Calculated properties

rhombohedral Sr2MgAg16 in No. 160
functional: DFT-r2SCAN
heat of formation: -0.1 eV atom⁻¹

GaHI4 in P-1
functional: r2SCAN+rVV10
heat of formation: -0.3 eV atom⁻¹

orthorhombic TlCuHfSeS2 in No. 63
functional: DFT-r2SCAN
heat of formation: -1.1 eV atom⁻¹

La2MgZnS5 in Cmc21
functional: DFT-r2SCAN
heat of formation: -2.0 eV atom⁻¹

Ba3Te in R-3m
functional: r2SCAN+rVV10
heat of formation: -1.0 eV atom⁻¹

Ti5IrPd4 in P4/mmm
functional: DFT-r2SCAN
heat of formation: -0.6 eV atom⁻¹

orthorhombic DyZn2 in No. 74
functional: DFT-r2SCAN
heat of formation: -0.5 eV atom⁻¹

orthorhombic LaPt2Al4 in No. 62
functional: DFT-r2SCAN
heat of formation: -1.1 eV atom⁻¹

trigonal LaY2As3 in No. 164
functional: r2SCAN+rVV10
heat of formation: -1.8 eV atom⁻¹

monoclinic Y3Au3Zn8 in No. 12
functional: DFT-r2SCAN
heat of formation: -0.5 eV atom⁻¹

tetragonal LaRhPdSnSb in No. 129
functional: DFT-r2SCAN
heat of formation: -0.9 eV atom⁻¹

tetragonal Mg2InGa8 in No. 123
functional: DFT-r2SCAN
heat of formation: 0.0 eV atom⁻¹

rhombohedral CsAtCl6 in No. 166
functional: r2SCAN+rVV10
heat of formation: -1.0 eV atom⁻¹

tetragonal CrIrAl5 in No. 123
functional: DFT-r2SCAN
heat of formation: -0.4 eV atom⁻¹

tetragonal Sc4ZrPd in No. 123
functional: DFT-r2SCAN
heat of formation: -0.3 eV atom⁻¹

Y2TiAu3Al4 in P-4m2
functional: DFT-r2SCAN
heat of formation: -0.7 eV atom⁻¹